First-principles data

Mg2CdO3 in P42/mmc; r²SCANh; calculated bandgap: 2.56 eV
Na$_2$CaSiSTe$_3$ in #8, using the CaAg$_2$SiSTe$_3$ cell parameters; AM05; calculated bandgap: 1.58 eV